SiOCH model surface of methylated a-SiO2 (2.8 Si-CH3/nm², 1.4 OH/nm²), RuO4 adsorbed on a full inhibitor layer of butyl(dimethylamino)dimethylsilane (bound by SiMe2(nBu)(NMe2) + H* → SiC6H15* + C2H7N; 0.7 per nm²), cell footprint 1.45 nm² | transition-state theory on optB88-vdW//r²SCAN+rVV10 (remark: not checked against measurements; one patch of a glass that a learned potential made; the slab may have a lower form; with estimated vibrations) | Arrhenius desorption activation energy of the intact molecule at 250 °C: 0.44 eV | lg(k_des/s⁻¹), molecular desorption, T = 150 °C: 10.1 | lg(k_des/s⁻¹), molecular desorption, T = 250 °C: 11.2 | lg(k_des/s⁻¹), molecular desorption, T = 350 °C: 11.8
amorphous Si3N4, surface groups: 4.3 NH2/nm² + 4.3 NH/nm², acetic acid adsorbed, cell footprint 1.16 nm² | transition-state theory on rev-vdW-DF2//r²SCAN+rVV10 (remark: not checked against measurements; one patch of a glass that a learned potential made; the slab has a lower form) | Arrhenius desorption activation energy of the intact molecule at 250 °C: 0.86 eV | lg(k_des/s⁻¹), molecular desorption, T = 150 °C: 7.9 | lg(k_des/s⁻¹), molecular desorption, T = 250 °C: 9.9 | lg(k_des/s⁻¹), molecular desorption, T = 350 °C: 11.2 | lg(k_des/s⁻¹), molecular desorption, T = 450 °C: 12.2